crystal, symmetry, case, functional, remark, result
Bi4InSe7, P-3m1, biaxially strained by +2% in the (0001) plane, HISS+SOC, -, calculated band gap 0.00 eV
Ti3Ni4Ge2Si2, Immm, -1% biaxial strain in the (001) plane, GGA-PBEsol, -, volume 12.9 Å^3/atom
Au2AgPd4, C2/m, -, EAM (force field), -, Voigt–Reuss–Hill shear modulus 39.13 GPa; Young's modulus (Voigt–Reuss–Hill average) 109.1 GPa; largest normal-mode wavenumber at the simulation cell's Brillouin-zone center 192.6 1/cm; energy difference ΔE with respect to the C2/c ordered configuration 0.332 meV/atom; isotropic Poisson ratio (VRH) 0.394; longitudinal sound velocity vl (polycrystalline) 3.983 km s⁻¹
MgCo2Si, Fm-3m, -, HSE06, -, "elastic modulus C44 133.9 GPa; isotropic Poisson ratio (VRH) 0.220; longitudinal sound velocity vl (polycrystalline) 7.574 km s⁻¹; speed of sound (shear waves, polycrystal) 4.537 km s⁻¹; elastic-constant Debye temperature TD 670.7 K"
Fe3Mn13, Amm2, biaxially strained by -1.2% in the (100) plane, GGA-PBEsol, doubtful, length of lattice vector a 7.095 Å; b 6.788 Å; cell length c 6.923 Å; ρ 8.783 g/cm3; mean nearest-neighbor separation 2.412 Å; min. Mn–1NN distance 2.405 Å
TaMo7, Immm, -, GGA-PBEsol, without LO-TO splitting, ω_max(Γ) 267 1/cm
BiFeCa2O6, C2/m, -, PET-OMat-S (machine-learned potential), not the ground state, volume 13.0 Å^3/atom
Pb2MgSnS4, R-3m, -, GGA-PBEsol, -, Voigt–Reuss–Hill shear modulus 32.13 GPa; Young's modulus (Voigt–Reuss–Hill average) 82.50 GPa; elastic modulus C11 98.31 GPa; elastic modulus C12 39.57 GPa; elastic modulus C13 49.57 GPa; elastic modulus C33 99.63 GPa
PtAlMn2, P4/mmm, -, HSE06, not the ground state, volume 15.0 Å^3/atom
C4H6Cl10Sn4, P-1, -, GW (G0W0@PBE), -, calculated band gap 4.98 eV
Ga2Mn2Y2Ge, C2/m, -, PET-OMat-S (machine-learned potential), -, lowest zone-center optical phonon frequency (negative if imaginary) 63.57 1/cm
Al4Ag3, R-3m, -, PET-OMAD-S (machine-learned potential), without LO-TO splitting, ω_max(Γ) 340 1/cm